Computed values

PBEsol+DMFT gives InVO4 (space group Cmcm) (+0.75% shear strain between [010] and [001]) a largest local d moment surviving at long times in the paramagnet of 0.050 Bohr magnetons and a largest instantaneous d-electron local moment of 1.476 Bohr magnetons. rVV10 predicts that Ti4TaNbMo6 (space group Cm) has a density of states within about 0.4 eV of the Fermi energy of 0.932 states/eV per atom. r2SCAN gives Sb3O4Br (space group P4/mmm) an average volume per atom of 16.6 A^3/atom. PBEsol predicts that TiSi2C3 (space group P3m1) (15 GPa) has a lowest zone-center optical phonon frequency (negative if imaginary) of 112.6 cm-1. r2SCAN predicts that Al2SiS (space group I-42d) (remark: without LO-TO splitting) has a highest-frequency Γ mode without LO–TO splitting of 478 cm-1. rVV10 predicts that SrCaI4 (space group P2/m) has an average volume per atom of 42.4 A^3/atom. r2SCAN gives Ga3NP2 (space group I-4m2) (uniaxial [001] strain of -3%) a mean transverse normal strain of 0.965 %. EAM (force field) predicts that Pt2AgAu (space group P2/m) (+2% biaxial strain in the (001) plane, other dimensions held) has a strain energy E_s of 16.91 meV per atom and a mean in-plane stress σ_∥ (positive = tensile) of 7.993 GPa. optB88-vdW gives RuPt5Al6 (space group C2/m) a density of states within about 0.4 eV of the Fermi energy of 0.349 states/eV per atom. PBEsol+DMFT predicts that LuRhAu2 (space group P4/mmm) (at the lattice parameters of ScRhAu2) has a largest local d moment surviving at long times in the paramagnet of 0.000 Bohr magnetons, a largest instantaneous d-electron local moment of 1.132 Bohr magnetons and a QP mass enhancement of 1.011. PET-MAD-S 1.6 (machine-learned potential) predicts that PbTi2O5 (space group Pmmn) has a bulk elastic modulus of 54 GPa. DD-r2SCANH predicts that CdGa4P4Se (space group R3m) (+0.5% uniaxial strain along [0001]) has a calculated bandgap energy of 2.27 eV. r2SCAN predicts that CuAl3 (space group Pm-3m) has an EPC constant λ of 0.430 and an electronic mean free path ℓ at room temperature of 14.08 nm. PBEsol predicts that MgCdSSe (space group P4/mmm) has an elastic stiffness c33 of 132.4 GPa, an elastic stiffness c44 of 36.33 GPa, a ν (Hill average) of 0.276, a polycrystalline longitudinal sound velocity of 5.022 km s⁻¹, a polycrystalline shear wave velocity of 2.795 km s⁻¹ and a θ_D from the mean sound velocity of 340.8 K. LDA predicts that CdCN2 (space group R-3m) ([11-20], [1-100] shear strain component = +1.2%) has a strain energy E_s of 0.178 meV per atom and a shear component of the stress tensor of 0.381 GPa. r2SCAN+D3(BJ) predicts that ZnSb2Te (space group R3m) has an E_form of -0.17 eV/atom.